Computed values

CH3C(CH2)CH3 adsorbed on the Hf/N termination of HfN(100); rev-vdW-DF2 (remark: this method missed its lab check); adsorption energy E_ads (negative = bound) -0.90 eV; formation energy relative to CH4(g) and H2(g) 2.39 eV
SiH4 adsorbed on O-precovered Ru(10-15) with 8.9 O atoms per nm², 1.35 nm² cell; rev-vdW-DF2 (remark: this method missed its lab check on clean surfaces; the layer rearranges into a higher form than its reference, and a lower one may exist; it may split as it lands; the search may have missed a lower arrangement of the layer); adsorption energy E_ads (negative = bound) -1.26 eV
atomic F coadsorbed with 5.8 preadsorbed O atoms per nm² on Ir(111), 1.03 nm² cell; rev-vdW-DF2 (remark: this method missed its lab check on clean surfaces); adsorption energy E_ads (negative = bound) -3.71 eV; ΔΔE_ads vs. clean surface (positive = weaker binding) -0.07 eV
aniline adsorbed on bare tetragonal W2N(001), of the β-Mo2N type, coverage 0.68 per nm², intact; vdW-DF2 (remark: the same calculation in r2SCAN+rVV10 missed its lab check; the surface is metastable, as it has a lower form); adsorption energy (negative if bound) -1.74 eV
Si2H6 on the Si-terminated (10-12) surface of NbSi2 precovered with 9.1 Cl/nm², 1.53 nm² cell; r²SCAN+rVV10//rev-vdW-DF2 (remark: the same calculation in rev-vdW-DF2 missed its lab check on clean surfaces; the surface itself rearranges; the layer rearranges into a lower form than its reference; an adsorbed state may be short-lived; it may split as it lands; the layer has a lower arrangement that the search missed; the search may have missed a lower arrangement of the layer; may include a further rebuilding of the surface); adsorption energy E_ads (negative = bound) -0.31 eV
CO on unterminated Ge(111)-(2×2) adatom/rest-atom surface, coverage 0.60 per nm², intact; rev-vdW-DF2//r²SCAN+rVV10 (remark: the same calculation in r2SCAN+rVV10 missed its lab check; at best metastable, as a reacted form is lower in r2SCAN+rVV10); adsorption energy (negative if bound) -0.17 eV
pyridine adsorbed on AlN(0001), with OH on three in four of the top Al atoms and H2O on the rest, coverage 1.00 per nm², intact; r²SCAN+rVV10 (remark: not checked against measurements; the slab has an unscreened polarization field; the surface is metastable, as it has a lower form); adsorption energy (negative if bound) -0.61 eV
MoO2(acac)2 adsorbed on Mo(110) precovered with 4.6 O per nm², 1.75 nm² cell, acac: acetylacetonate; r²SCAN+rVV10//rev-vdW-DF2 (remark: the same calculation in rev-vdW-DF2 missed its lab check on clean surfaces); adsorption energy E_ads (negative = bound) -6.15 eV
CH3 on NiAl(110) with mixed Al/Ni termination and an iPr-amd precoverage of 1.2 per nm², 1.64 nm² cell, iPr-amd: N,N'-diisopropylacetamidinate; RPBE//rev-vdW-DF2 (remark: the same calculation in rev-vdW-DF2 missed its lab check on clean surfaces); adsorption energy E_ads (negative = bound) -0.96 eV
CH3CH2OH adsorbed on clean TaC(100), coverage 0.78 per nm², intact; rev-vdW-DF2 (remark: the same calculation in r2SCAN+rVV10 missed its lab check); adsorption energy (negative if bound) -0.92 eV
MoO2Cl2 adsorbed on fluorinated bixbyite In2O3(111), with 10.1 F per nm², coverage 0.56 per nm², intact; ωB97M-V//r²SCAN+rVV10 (remark: not checked against measurements; one of several forms of this termination; at best metastable, as a reacted form is lower in r2SCAN+rVV10); adsorption energy (negative if bound) -1.68 eV
CoCp(CO)2 adsorbed on α-cristobalite SiO2(101) with 4.9 Si-CH3 per nm², coverage 0.61 per nm², intact; ωB97M-V//r²SCAN+rVV10 (remark: not checked against measurements); adsorption energy (negative if bound) -0.55 eV
SiHMe3 adsorbed on fluorinated rutile TiO2(110), with 5.2 terminal F and 5.2 bridging F per nm², coverage 0.87 per nm², intact; HSE06-D3//r²SCAN+rVV10 (remark: not checked against measurements; depends on the slab's thickness; the surface is metastable, as it has a lower form; at best metastable, as a reacted form is lower in r2SCAN+rVV10); adsorption energy (negative if bound) -0.44 eV
OH adsorbed on hydroxylated α-Al2O3(0001), with 5.1 terminal OH and 5.1 bridging OH per nm², coverage 0.73 per nm², intact; HSE06-D3//r²SCAN+rVV10 (remark: not checked against measurements; the gap nearly closes, so it's sensitive to the cell and method; at best metastable, as a reacted form is lower in r2SCAN+rVV10; a bond of the surface opens); adsorption energy (negative if bound) -0.86 eV
O2 adsorbed on Rh(211) precovered with 1.7 (MeCp) per nm², 1.78 nm² cell; RPBE//rev-vdW-DF2 (remark: the same calculation in rev-vdW-DF2 missed its lab check on clean surfaces; the layer rearranges into a lower form than its reference; it may split as it lands); adsorption energy E_ads (negative = bound) -1.73 eV
clean Si-Co-Si trilayer-terminated CoSi2(111) with adsorbed MoOCl4, coverage 0.91 per nm², intact; r²SCAN+rVV10 (remark: not checked against measurements; partly dissociated, with a bond stretched by over 18%; at best metastable, as a reacted form is lower in r2SCAN+rVV10); adsorption energy (negative if bound) -3.30 eV
atomic I adsorbate on Si-terminated tetragonal MoSi2(112) with a preadsorbed (CH3)3CN density of 2.4 per nm², 1.65 nm² cell; r²SCAN+rVV10//rev-vdW-DF2 (remark: the same calculation in rev-vdW-DF2 missed its lab check on clean surfaces); adsorption energy E_ads (negative = bound) -2.60 eV
SiH3CH3 adsorbed on Si-terminated IrSi(011) (axes b < a < c) precovered with 4.4 PF3 per nm², 1.57 nm² cell; r²SCAN+rVV10//rev-vdW-DF2 (remark: the same calculation in rev-vdW-DF2 missed its lab check on clean surfaces); adsorption energy E_ads (negative = bound) -0.30 eV
AlH(CH3)2 adsorbed on Al-terminated γ-TiAl(110) precovered with 7.3 I per nm², 1.37 nm² cell; rev-vdW-DF2 (remark: this method missed its lab check on clean surfaces; the surface itself rearranges; the layer rearranges into a lower form than its reference; an adsorbed state may be short-lived; the layer has a lower arrangement that the search missed; the search may have missed a lower arrangement of the layer; may include a further rebuilding of the surface); adsorption energy E_ads (negative = bound) -1.07 eV
iPrOH adsorbed on fluorinated monoclinic ZrO2(-111), with 18.0 F per nm², coverage 0.75 per nm², intact; HSE06-D3//r²SCAN+rVV10 (remark: not checked against measurements; the surface is metastable, as it has a lower form; a bond of the surface opens); adsorption energy (negative if bound) -1.51 eV
ZrCp(NMe2)3 adsorbed on hydroxylated monoclinic HfO2(001), with 7.6 bridging OH per nm², coverage 0.95 per nm², intact; r²SCAN+rVV10 (remark: not checked against measurements; at best metastable, as a reacted form is lower in r2SCAN+rVV10); adsorption energy (negative if bound) -1.46 eV
SiH2I2 adsorbate on Mo5Si3(110), Si-terminated; RPBE//rev-vdW-DF2 (remark: the same calculation in rev-vdW-DF2 missed its lab check; some starts fell apart, so it may be short-lived); adsorption energy E_ads (negative = bound) -0.53 eV; formation energy relative to HI(g), SiH4(g) and H2(g) -1.75 eV
MoCl4 on the Si-terminated (110) surface of Mo3Si precovered with 7.4 Cl/nm², 1.35 nm² cell; optB88-vdW//rev-vdW-DF2 (remark: the same calculation in rev-vdW-DF2 missed its lab check on clean surfaces; the layer rearranges into a higher form than its reference, and a lower one may exist); adsorption energy E_ads (negative = bound) -0.46 eV
SiH2Cl2 on the Si-terminated (10-12) surface of TaSi2 precovered with 7.9 Br/nm², 1.53 nm² cell; rev-vdW-DF2 (remark: this method missed its lab check on clean surfaces; the surface itself rearranges; an adsorbed state may be short-lived; it may split as it lands; the layer has a lower arrangement that the search missed; may include a further rebuilding of the surface); adsorption energy E_ads (negative = bound) -0.32 eV